Formula & Symmetry & Case & Functional & Remark & Result & measured \\
\hline
triclinic ordered GeSb2Se0.5Te3.5 & #1 & Sn_Sb (site 3 of 4), 1 out of 8 & r²SCAN+rVV10 & - & lattice constant a 4.185 Å; lattice constant b 7.273 Å; lattice constant c 14.17 Å; mean distance from the doped site to its 6 nearest neighbours 3.072 Å; change in volume per atom -0.686 % & - \\
monoclinic Ni1 Ru1 Si2 & #4 & Zn_Ni, (001)-oriented, in-plane biaxial strain of -2%, 1 of 8 sites doped & DFT-PBEsol & - & lattice constant a 4.467 Å; lattice constant b 4.510 Å; lattice constant c 4.692 Å; mean distance from the doped site to its 13 nearest neighbours 2.642 Å; change in volume per atom 0.843 % & - \\
(11-20) rhombohedral Pb1 S1 Se1 Sn1 surface & #160 & 4.2 Å thick film & PET-OMat-S (machine-learned potential) & - & surface energy 0.1 J/m² & - \\
(100) tetragonal ordered Na0.5Li0.5GaTe2 surface & #82 & 10.1 Å thick film & DFT-r2SCAN & - & electron affinity 3.6 eV & - \\
(0001) rhombohedral C1 N1 Zr3 surface & #148 & 5.3 Å thick film & DFT-PBE & - & work function 4.0 eV & - \\
hexagonal Ga3 Hf5 & #193 & Hf_Ga[0], 32-atom simulation cell & DFT-PBE & - & mean outward shift of the defect site's first shell of neighbours 0.015 Å; largest shift of a host atom 0.174 Å & - \\
B3NP2 & Imm2 & (100) surface, 6.0 Å film & DFT-r2SCAN & - & theoretical smallest direct gap 1.591 eV & - \\
(100) monoclinic Au3 Cu1 Sn4 surface & #12 & 5.4 Å thick film & DFT-r2SCAN & doubtful: it includes the strain energy of another functional's geometry & surface energy 0.9 J/m² & - \\
trigonal Mo1 S1 Se1 & #164 & sheet, number of layers: 3 & PBE0@PBE & - & theoretical smallest direct gap 2.760 eV & - \\
cubic ordered Rb4Sn0.5Ge0.5S4 & #216 & - & PET-OMat-S (machine-learned potential) & - & energy of formation -1.0 eV per atom & - \\
InGaNAs & R3m & (11-20) surface, 5.6 Å film & r²SCAN+D3(BJ) & - & electron affinity 4.6 eV & - \\
Si & - & Sb_Si, 6.25% Sb-doped & SCAN & - & theoretical widest gap near the Fermi level 0.406 eV; theoretical gap between filled and empty levels 0.000 eV & undoped Si (diamond structure, Fd-3m): band gap 1.1 eV (0 K) \\
trigonal ordered In0.75Ga0.25N & #156 & Pb_Ga, 1 out of 4 & MACE-MPA-0 (machine-learned potential) & - & substitution energy 2.3 eV & - \\
(100) monoclinic Cd1 Hf4 Pt1 surface & #12 & 5.6 Å thick film & DFT-PBEsol & - & work function 3.9 eV & - \\
monoclinic La1 O6 Sc2 Y1 & #8 & - & DFT (LDA) & doubtful & hole mass (harmonic mean over directions) 1.832 m_e & - \\
orthorhombic ordered Hf0.25Zr0.75O2 & #38 & V_O[0] (site 4 of 6), 24-atom host supercell, chemical potentials taken from the elemental phases & DFT-PBE & doubtful: it includes the strain energy of another functional's geometry & defect formation energy 5.7 eV & - \\